Simulation summary

With DFT (r2SCAN), we obtain for Cl on O's site next to Sr on Zr's site in monoclinic ZrO2 (P21/c) (remark: Cl_O–Sr_Zr(+1) is lower with its parts further apart; Cl_O–Sr_Zr(+2) is lower with its parts further apart) a metastable (2+/+) level relative to the valence band maximum of -0.13 eV. With DFT (r2SCAN), we obtain for PtPd6Mg5 (Immm, No. 71) a main component V_zz of the EFG tensor at Pt of -7.30 ×10²¹ V/m² and an electric field gradient asymmetry η at the platinum nucleus of 0.26. With DFT (r2SCAN), we obtain for Ir2RhFe3 (Cmmm, No. 65) a main component V_zz of the EFG tensor at Ir of 1.59 ×10²¹ V/m², an electric field gradient asymmetry η at the iridium nucleus of 0.30, a magnitude of the Ir quadrupole coupling constant of 31.4 MHz and a highest NQR transition frequency for Ir of 16.0 MHz. With DFT (r2SCAN), we obtain for In2La (Imma, No. 74) a magnetic Curie temperature of 96 K, a mean-field ordering temperature of 133 K, a Curie-Weiss temperature θ_CW of 133 K, a spin wave stiffness D of 502 meV Å² and an exchange stiffness A of 0.91 pJ/m. Calculations on CuBa3 (Cmcm, No. 63) with r2SCAN+rVV10 yield a Ba 5d partial density of states at the Fermi level per eV per Ba atom of 0.59 and a Cu 3d partial density of states at the Fermi level per eV per Cu atom of 0.031. With DFT (r2SCAN), we obtain for AgYSrSeS2 (Cmcm, No. 63) a hole-polaron mass m_pol of 1.7 m_0. Calculations on GaNiCoMg (F-43m, No. 216) with r2SCAN with spin–orbit coupling yield a MAE per unit volume of 0.14 MJ/m³ and a magnetic anisotropy energy (MAE) of 0.043 meV per magnetic atom. Calculations on IrCo2 (Pnma, No. 62) with r2SCAN with spin–orbit coupling yield an orbital moment μ_L of Ir for spins parallel to the c axis of 0.115 μ_B and an orbital magnetic moment of iridium with spins along the a axis of 0.126 μ_B. Calculations on gold-197 Mössbauer spectra of AuRh2Si (P4/mmm, No. 123) with DFT (r2SCAN) yield a quadrupole splitting (QS) at the Au site of 0.97 mm/s, a main component V_zz of the EFG tensor at Au of 9.12 ×10²¹ V/m² and an electric field gradient asymmetry η at the gold nucleus of 0.00. Calculations on a neutral Zn vacancy in Sr2Cu2ZnO2S2 (I4/mmm) (Zn-rich) with DFT (r2SCAN) (remark: ends as Cu on Zn's site, 4.9 Å from a vacancy of Cu) yield a total magnetic moment change ΔM of 0.0 μ_B. With r2SCAN+rVV10, we obtain for PdTe2 (palladium ditelluride) (C2/m, No. 12) a hyperbolic bandwidth of 0.00 eV. With DFT (r2SCAN), we obtain for IrRh2La6 (P21/c, No. 14) a main component V_zz of the EFG tensor at Ir of -9.57 ×10²¹ V/m², an electric field gradient asymmetry η at the iridium nucleus of 0.96, a magnitude of the Ir quadrupole coupling constant of 189 MHz and a highest NQR transition frequency for Ir of 108 MHz. Calculations on AlCu2BS4 (I-4, No. 82) with GW (G0W0@r2SCAN) yield a calculated smallest valence-to-conduction band separation at the same k-point of 3.20 eV, a calculated band gap including spin-orbit coupling of 3.19 eV and a calculated smallest direct gap including spin–orbit coupling (SOC) of 3.19 eV. With DFT (r2SCAN), we obtain for double perovskite IrMgEu2O6 a main component V_zz of the EFG tensor at Ir of 8.01 ×10²¹ V/m² and an electric field gradient asymmetry η at the iridium nucleus of 0.84. Calculations on Hg5Te4Se (R3m, No. 160) with r2SCAN with spin–orbit coupling (remark: The undoped crystal's own electrons and holes change the coefficient by 10 μV/K or more up to 10¹⁹ per cm³ at 300 K, up to 10²⁰ at 600 K and up to 10²⁰ at 900 K, and the second set's often at heavier doping and lower temperature too. Those values, of which some even have their sign reversed, hang on the overlap, and on giving electrons and holes the same relaxation time. r2SCAN can close a real gap. HSE06 gives these bands no gap) yield an undoped Seebeck coefficient at 300 K in the density-of-states scattering model of 5 μV K⁻¹. With GW (G0W0@r2SCAN), we obtain for UMgSr2O6 (P21/c, No. 14) a calculated smallest valence-to-conduction band separation at the same k-point of 4.30 eV, a calculated band gap including spin-orbit coupling of 4.01 eV and a calculated smallest direct gap including spin–orbit coupling (SOC) of 4.01 eV. With hybrid DFT (HSE06), we obtain for a random alloy of MnCaSiO4 (Pnma) a calculated band gap E_g of 4.1 eV. With r2SCAN+rVV10 shifted to the HSE06 gap, we obtain for U2Se3S (C2/m) an α at 589 nm (direct transitions only) of 15 per μm. Calculations on Sr2CrN3 (Cmcm) with r2SCAN with spin–orbit coupling yield a MAE per unit volume of 0.059 MJ/m³ and a magnetic anisotropy energy (MAE) of 0.036 meV per magnetic atom. Calculations on CrMnSr2O6 (Fm-3m, No. 225) with r2SCAN+U yield a highest NQR transition frequency for O of 1.74 MHz. With DFT (r2SCAN), we obtain for ZrAuKS3 (P21/m, No. 11) a main component V_zz of the EFG tensor at Au of 24.0 ×10²¹ V/m² and an electric field gradient asymmetry η at the gold nucleus of 0.12. Calculations on Cd5TeS4 (I-4m2, No. 119) with HSE06 with spin–orbit coupling yield an intrinsic electron or hole concentration at 600 K of 1.6e+14 cm^-3. Calculations on Ge-site Ni (NiGe) in BeGeAs2 (I-42d, No. 122) with hybrid DFT (HSE06) yield a (0/-) level relative to the valence band maximum of 0.12 eV, a (0/-) level's depth below the conduction band minimum of 1.18 eV, a (-/2-) level relative to the valence band maximum of 0.70 eV and a (-/2-) level's depth below the conduction band minimum of 0.59 eV. Calculations on a random substitutional alloy of Ni0.875Zn0.125TiO3 (R-3, No. 148) with r2SCAN+U yield an E_mix of 0.3 meV atom⁻¹, an interaction parameter Ω of 0.013 eV per shared site and a total spin moment per atom of 0.00 μ_B/atom. Calculations on AuSbAs2 (C2/m, No. 12) with DFT (r2SCAN) yield a main component V_zz of the EFG tensor at Au of 13.9 ×10²¹ V/m², an electric field gradient asymmetry η at the gold nucleus of 0.68, a magnitude of the Au quadrupole coupling constant of 184 MHz and a highest NQR transition frequency for Au of 98.7 MHz. Calculations on iridium-193 Mössbauer spectra of Pt5Ir (C2/m, No. 12) with DFT (r2SCAN) yield a quadrupole splitting (QS) at the Ir site of -0.31 mm/s, a main component V_zz of the EFG tensor at Ir of -1.98 ×10²¹ V/m² and an electric field gradient asymmetry η at the iridium nucleus of 0.38. With HSE06 with spin–orbit coupling, we obtain for hole transport in BiSb3Te6 (R3m, No. 160) a highest power factor normalised by the relaxation time at 300 K of 17 ×10¹⁰ W/(m K² s), a highest power factor normalised by the relaxation time at 600 K of 30 ×10¹⁰ W/(m K² s) and a highest power factor normalised by the relaxation time at 900 K of 39 ×10¹⁰ W/(m K² s). With DFT (r2SCAN), we obtain for Sn3IrMg (C2/m, No. 12) a magnitude of the Ir quadrupole coupling constant of 140 MHz and a highest NQR transition frequency for Ir of 73.3 MHz. As measured, MgCu2 (Fd-3m) has a C44 of 42.3 GPa. Calculations on MgCu2 (Fd-3m) with r2SCAN+D3 yield an elastic stiffness c33 of 157 GPa, an elastic stiffness c44 of 52.6 GPa and an elastic stiffness c66 of 52.6 GPa. With r2SCAN with HSE06 band edges, we obtain for Al on Ti's site in Mg6TiO8 (Fm-3m) (in the growth that favours it most) (remark: further charges may be stable) a defect formation energy of the 0 charge state for E_F at the valence band edge of 1.29 eV. With HSE06 with spin–orbit coupling, we obtain for paraelectric antimony sulfide iodide a ratio of electrical conductivity to relaxation time at 900 K without doping of 5.7e-05 ×10¹⁸ per Ω m s. Calculations on Mn3SiN (Cmcm, No. 63) with r2SCAN with spin–orbit coupling yield a nitrogen orbital moment m_orb for the [1 −0.30 0] spin direction of -0.004 μ_B.